Computed values

r2SCAN+rVV10 predicts that AgPd2AuF8 [P-1] has an elastic constant C45 of -3.8 GPa, an elastic constant C46 of -4.4 GPa and an elastic constant C56 of -4.9 GPa. DFT-r2SCAN predicts that SrPdO(PO4) [C2/c] has a maximum ρλ over the transport axes of 588 ×10⁻¹⁶ Ω m². DFT-r2SCAN predicts that Ti2IrCu [P4/mmm] has an interband ε2 averaged over 800–2500 nm of 39. DFT-r2SCAN predicts that Sc4SnAsTe2 [P2/m] has a bulk modulus B of 70 GPa. r2SCAN+U shifted to the HSE06 gap gives FrCo3O6 [C2/m] an index of refraction at 589 nm for light polarized perpendicular to the ab-plane of 2.14, a refractive index for 589 nm light polarised parallel to the a-axis of 2.69 and a refractive index nb at 589 nm of 2.73. DFT-r2SCAN gives Cs2Na2BaF7 [C2/m] a cesium electric field gradient (Vzz) of -1.35 ×10²¹ V/m², a (Vxx − Vyy)/Vzz at the Cs site of 0.52, a magnitude of the Cs quadrupole coupling constant of 0.112 MHz, a Cs NQR frequency ν_NQR (highest line) of 0.023 MHz, a sodium electric field gradient (Vzz) of 0.69 ×10²¹ V/m² and a (Vxx − Vyy)/Vzz at the Na site of 0.73. DFT-r2SCAN gives SrY2Si3O10 [P21/m] an elastic constant C44 of 30.3 GPa, an elastic constant C55 of 55.6 GPa, an elastic constant C66 of 19.8 GPa, an elastic constant C15 of 8.0 GPa, an elastic constant C25 of 21.9 GPa and an elastic constant C35 of -12.6 GPa. r2SCAN+U gives Ni2MnPtO8 [P2/m] an elastic constant C11 of 208 GPa, an elastic constant C12 of 71.9 GPa, an elastic constant C13 of 123 GPa, an elastic constant C22 of 350 GPa, an elastic constant C23 of 102 GPa and an elastic constant C33 of 225 GPa. DFT-HSE06 gives NaGaGeO4 [I-4] a computed E_gap of 5.23 eV. DFT-r2SCAN predicts that Y5RhS4 [I4/mmm] has an absorption cross section per unit volume of a small sphere in water from 400 to 700 nm of 33 μm²/μm³ and an absorption cross section per unit volume of a small sphere in water from 700 to 1350 nm of 11 μm²/μm³. DFT-r2SCAN gives Na2Hg3S4 [Pbca] an E_form of -0.62 eV atom⁻¹. DFT-r2SCAN gives TaNi4Pt [F-43m] a magnetic moment on the tantalum atom of -0.06 μB and a magnetic moment on the nickel atom of 0.26 μB.